Calculated properties

Formula, Symmetry, System, Functional, "Lattice thermal conductivity (κxx + κyy + κzz)/3 at 300 K (r2SCAN, BTE) [W m⁻¹ K⁻¹]", "Lowest directional κL at 300 K (r2SCAN, phonon BTE) [W m⁻¹ K⁻¹]", Ratio of maximum to minimum directional lattice thermal conductivity at 300 K from the Boltzmann transport equation with the r2SCAN functional, Mean fractional phonon linewidth ⟨Γ/ω⟩ at T = 300 K from r²SCAN [%], Ratio of coherence conductivity κc to total lattice thermal conductivity κL at 300 K (BTE with the r2SCAN functional) [%]
CaLa2Th(BO3)4, No. 2, temperature: 300, Boltzmann equation in r2SCAN, 1.74, 1.56, 1.20, 3.6, 28.56